Calculated properties

IrLaSb$_3$ (space group No. 57), (201)-oriented surface | DFT-r2SCAN | surface energy σ: 0.9 J/m2
inverse spinel nickel gallium oxide (space group No. 74) | r²SCAN+U | calculated density: 6.01 g/cm3 | energy relative to the most stable decomposition products: 97 meV atom⁻¹